## Pd14ZnAs [Amm2], neutral Zn-on-Pd antisite (site 2 of 7), 32-atom cell, from the pure elements
r2SCAN results
formation energy E_f: -1.4 eV

## orthorhombic Co3Si (100) surface [Pmmn, #59], film thickness 7.9 Å
PBEsol results
net magnetic moment μ: 0.9 μ_B/atom

## hexagonal Ti3Sc [P63/mmc, #194], neutral Sc vacancy (V_{Sc}), Ti-rich environment, 24 atoms per supercell
PBEsol results
formation energy E_f: 3.1 eV

## trigonal In2Sc3Mg (10-10) surface [P-3m1, #164], film thickness 4.3 Å
HSE06 results
DOS within ~0.2 eV of EF: 0.737 states/eV per atom